Computed values

Crystal & Symmetry & System & Method & Electron affinity [eV] \\
\hline
tetragonal Sn2MoO6 (tin molybdenum oxide) & P4_2/mnm, no. 136 & (101) surface plane, outermost layer O, subsurface Sn, O, O and Mo, from the bulk band edges & r²SCAN+U & 3.7 \\
orthorhombic Mg2WO5 (magnesium tungsten oxide) & Cmcm, no. 63 & (010) surface plane, outermost layer 2 O, subsurface 2 Mg, from the bulk band edges & DFT (r2SCAN) & 4.5 \\
cubic zinc chromite & Fd-3m, no. 227 & (311) surface plane, outermost layer half a plane of Cr, subsurface 3 O, from the bulk band edges & hybrid DFT (HSE06) & 2.2 \\
Cu2CdGeSeS3 & Cm & (11-2) surface, ending in Se over Ge, from the bulk band edges & DFT (r2SCAN) & 4.5 \\
trigonal Na2(NH3)2B12H12 & P-3m1, no. 164 & (0001) surface plane, outermost layer 3 H, subsurface N and 3 H, from the bulk band edges & hybrid DFT (HSE06) & -0.4 \\
orthorhombic InGaAlSb3 (indium gallium aluminum antimonide) & Imm2, no. 44 & (001) surface plane, outermost layer half a plane of In, subsurface Sb and Al, from the bulk band edges & hybrid DFT (HSE06) & 3.6 \\
tetragonal barium calcium tungsten oxide & I4/m, no. 87 & (001) surface plane, outermost layer CaWO4, subsurface O, from the bulk band edges & DFT (r2SCAN) & 2.4 \\
hexagonal Cs3Cr2Br9 (cesium chromium bromide) & P6_3/mmc, no. 194 & (0001) surface plane, outermost layer Cs, subsurface 3 Br, from the bulk band edges & hybrid DFT (HSE06) & 3.9 \\